| crystal | space group | theory | average volume per atom [Å³/atom] |
|---|---|---|---|
| Y3Pt2Ga9 | Immm | r2SCAN | 18.3 |
| Mn3Bi | Pmmn | r2SCAN | 20.9 |
| AgCuSiS3 | Cc | HSE06 | 19.6 |
| Mg3Pd2 | P4/mbm | r2SCAN | 17.5 |